First-principles data

PBEsol+SOC gives the Mn_Ta defect in MoNTa in P4/nmm, no. 129 (sublattice concentration 1/8) a D(E) averaged from about 0.4 eV below to about 0.4 eV above E_F of 0.336 states/eV per atom, a cell spin magnetic moment of 3.866 μ_B, a maximum local spin moment of 3.647 μ_B and a magnitude of the largest atomic orbital magnetic moment of 0.021 μ_B. GGA-PBEsol gives a (100) film of Ti2In5 (about 10 Å thick, with Zn for the outermost In) a net magnetic moment μ of 0.2 Bohr magnetons per atom.